Compound	Symmetry	System	Functional	Atomic volume [Å³/atom]
Hf3Sn	Pm-3n, cubic	-	DFT (PBEsol)	21
CsKBa2Sb2	P-3m1, trigonal	1 + 1 superlattice	r2SCAN meta-GGA	41
Pt6AlGa	Fm-3m, cubic	1 + 1 superlattice	DFT (PBEsol)	15
Fe3Ru	P63/mmc, hexagonal	-	r2SCAN meta-GGA	11
Mg4TiIn	Amm2, orthorhombic	-	DFT (PBEsol)	21
MoPdPt	Cmmm, orthorhombic	1 + 1 superlattice	EAM (force field)	15
Cs2Al2BiAsH2	P3m1, trigonal	1 + 1 superlattice	TPSS	28
Ba4Cu3Ag3	P21/m	2 + 2 superlattice	PET-OMat-S (machine-learned potential)	32